Calculated properties

monoclinic SnPtS$_{2}$SeTe [Pm], two-dimensional crystal, 1 ML / SevenNet-l3i5+D3(BJ) (machine-learned potential) / cleavage energy E$_{cl}$ 0.43 J m⁻²
rhombohedral Sn$_{3}$SSe$_{5}$ [R3], two-dimensional crystal, 2-layer / PET-MAD-S 1.6+D3(BJ) (machine-learned potential) / cleavage energy E$_{cl}$ 0.31 J m⁻²